Within PBE, a neutral Si vacancy (site 6 of 9) in GeSi9 (R3m) (40-atom cell, Si-rich) (remark: doubtful: it includes the strain energy of another functional's geometry) is found to have a formation energy of 3.12 eV. Within r²SCAN, a neutral hafnium vacancy (site 1 of 2) in ordered Hf0.75Zr0.25C (R-3m) (32-atom supercell, referenced to the pure elements) (remark: doubtful: it includes the strain energy of another functional's geometry) is found to have a formation energy of 10.20 eV. A neutral Te-on-Se antisite in ZnHgSeTe (R3m) (28-atom cell, from the pure elements) was studied in PET-OMAD-S+D3(BJ) (machine-learned potential), where its formation energy equals 0.21 eV. Within PBE, a neutral Ga vacancy (5-fold site) in LaPdGa3 (I-4m2) (25-atom cell, from the pure elements) (remark: doubtful: it includes the strain energy of another functional's geometry) is found to have a formation energy of 0.76 eV. A neutral interstitial hydrogen atom in AlIr (R-3m) (32-atom supercell, Al-rich conditions) was studied in r²SCAN, where its formation energy equals 0.82 eV. Within PBE, a neutral N vacancy (site 16 of 16) in Si5Ge7N16 (P1) (28-atom cell, from the pure elements) (remark: doubtful) is found to have a formation energy of 3.47 eV. A neutral indium antisite on the titanium site in ZrTiInN (P-6m2) (32-atom supercell, referenced to the pure elements) was studied in r2SCAN+D3(BJ), where its formation energy equals 3.67 eV. Within LDA, a neutral Ga vacancy in GaBP2 (R3m) (under +1% of biaxial strain in the (0001) plane ({111} on the underlying cubic axes), 28-atom cell, from the pure elements) (remark: doubtful: it includes the strain energy of another functional's geometry) is found to have a formation energy of 2.94 eV. A neutral selenium vacancy (site 2 of 4) in a sheet of BiSb3Se4Te2 (20-atom supercell, referenced to the pure elements) was studied in PET-MAD-S 1.6 (machine-learned potential), where its formation energy equals 1.42 eV. Within SevenNet-0+D3(BJ) (machine-learned potential), a neutral antimony vacancy in InSbSeTe2 (R3m) (35-atom supercell, referenced to the pure elements) is found to have a formation energy of 1.19 eV. A neutral nitrogen vacancy (next to 2 Sc and 4 Y) in Y2Sc3N5 (C2/m) (30-atom supercell, referenced to the pure elements) was studied in PBEsol, where its formation energy equals 3.32 eV. A neutral lithium antisite on the niobium site (site 1 of 2) in NaLiNb2O6 (R3) (40-atom supercell, referenced to the pure elements) was studied in BLYP (remark: doubtful: it includes the strain energy of another functional's geometry), where its formation energy equals 11.25 eV. Within PBEsol, a neutral P-on-N antisite (site 1 of 5) in Ga3Al3N5P (P3m1) (36-atom cell, from the pure elements) is found to have a formation energy of 2.76 eV. Within PET-OMat-S (machine-learned potential), a neutral silver vacancy in Zr2Ag (I4/mmm) (27-atom supercell, Ag-rich conditions) is found to have a formation energy of 1.37 eV. A neutral carbon vacancy in ZrHfCN (P4/mmm) (32-atom supercell, referenced to the pure elements) was studied in SevenNet-l3i5 (machine-learned potential), where its formation energy equals 1.37 eV. Within PBE, a neutral H interstitial in LaIn3 (Pm-3m) (32-atom cell, La-rich) is found to have a formation energy of 0.29 eV.